Computed values

Si, (Au_Si + B_Si) complex, charge 0, spin 1, about C1 symmetry, nucleus: Au with 1 B at 2.27 Å and 3 Si at 2.47 to 2.49 Å, part of the defect, 2.27 Å from the atom with the most spin
functional: PBEsol on HSE06 geometries
remark: the ground state is unsure
spin density integrated over the atom's Voronoi cell: 0.263 electrons